Computed values

## ZrNb2Mo3Co7 (R3m)
SevenNet-l3i5 (machine-learned potential) results
G_VRH: 66.86 GPa
Hill-averaged Young's modulus: 182.6 GPa
elastic stiffness constant C11: 318.9 GPa
elastic stiffness constant C12: 175.6 GPa
elastic stiffness constant C13: 176.3 GPa
elastic stiffness constant C33: 348.6 GPa

## SnGe₃Se₄ (Cmmm)
DFT (PBEsol) results
V/N: 24 Å³/atom

## Ta₅P₆ (P6₃/mcm)
DFT (PBE) results
V/N: 17 Å³/atom

## wolframite-type nickel tungstate, -3% biaxial strain parallel to (100), zero out-of-plane strain
PET-OMat-S (machine-learned potential) results
energy relative to the unstrained structure: 24.79 meV atom⁻¹
average of the two in-plane principal stresses (tension taken as positive): -12.61 GPa